Simulation summary

crystal & space group & case & theory & remark & result \\
\hline
tetragonal SrTiO3 & I4/mcm & Al on Ti's site next to interstitial H, charge +1, spin 1/2, about C1 symmetry, nucleus: Ti with 6 O at 1.84 to 2.17 Å, 2.17 Å from the atom with the most spin & PBEsol on HSE06 geometries & some of the distortion may be the host's own & isotropic ⁴⁷Ti hyperfine coupling a 0.76 MHz; axial ⁴⁷Ti hyperfine coupling b (A∥ = a + 2b) -0.23 MHz; quadrupole coupling eQVzz/h of ⁴⁷Ti 14.3 MHz; net spin on the atom (in its Voronoi cell) -0.008 electrons \\
rutile (titanium dioxide) & - & aluminum-magnesium pair (Al$_{Ti}$–Mg$_{Ti}$), charge 0, spin 1/2, about C1 symmetry, nucleus: Ti with 6 O at 1.80 to 2.11 Å, 3.93 Å from the atom with the most spin & hybrid DFT (HSE06) & a lower, rearranged state exists & isotropic ⁴⁷Ti hyperfine coupling a -0.79 MHz; axial ⁴⁷Ti hyperfine coupling b (A∥ = a + 2b) -0.26 MHz; net spin on the atom (in its Voronoi cell) -0.001 electrons; net p spin on the atom (in its PAW sphere) 0.001 electrons; net d spin on the atom (in its PAW sphere) -0.001 electrons \\
hafnium silicate (HfSiO$_{4}$) & I4$_{1}$/amd & aluminum-titanium pair (Al$_{Si}$–Ti$_{Hf}$), charge +1, spin 1, about C1 symmetry, nucleus: Ti with 8 O at 1.94 to 2.35 Å, part of the defect, 4.49 Å from the atom with the most spin & r2SCAN on HSE06 geometries & transition-metal guests' couplings missed their lab check; much of the isotropic part may be the PAW potential's error; the orbital term is left out, and may be large; in a test radical the isotropic part was over 25% off the all-electron value & isotropic ⁴⁷Ti hyperfine coupling a 2.78 MHz \\
4H-SiC & P63mc & S on C's site next to Ti on Si's site, 4H polytype, charge +1, spin 1/2, on the quasi-cubic site of C and the quasi-cubic site of Si, about Cs symmetry, nucleus: Ti with 4 C at 1.97 to 2.40 Å, 1 S at 2.39 Å and 1 Si at 2.64 Å, part of the defect and with the most spin & DD-PBE0 on HSE06 geometries & transition-metal guests' couplings missed their lab check; not fully relaxed; much of the isotropic part may be the PAW potential's error; the orbital term is left out, and may be large & isotropic ⁴⁷Ti hyperfine coupling a 29.6 MHz \\